Simulation summary

* fluorinated (-111) surface of monoclinic HfO2 with 18.3 fluorine atoms per square nanometer, one impact of a neutral 25 eV Kr atom, incident at 90° to the surface plane, undeflected path 1.14 Å from F and 1.30 Å from Hf, respectively 1.0 Å above and 0.5 Å below the highest host atom, depth positive below that atom, target temperature 0 K: r2SCAN molecular dynamics (remark: the total energy wasn't well conserved; one trajectory, not a mean) gain in potential energy (at 295.8 fs) 8.08 eV